transition-state theory on r2SCAN+rVV10 (no better than guessing on published processes) run on bare Cu(111) versus amorphous InGaZnO4 with 6.9 OH per nm², initial uptake of tetrakis(tert-butoxo)hafnium with no inhibitor, precursor at 10 Pa (remark: this method missed its lab check on sticking probabilities; first steps on ideal surfaces, not a film's selectivity; one patch of a glass that a learned potential made; the slab has a lower form; this approach missed its lab check on selectivity; uptake on InGaZnO4 may be too high) finished: log10 uptake rate on Cu(111) minus log10 uptake rate on InGaZnO4 at 150 °C = 0.0, log10 uptake rate on Cu(111) minus log10 uptake rate on InGaZnO4 at 250 °C = -1.0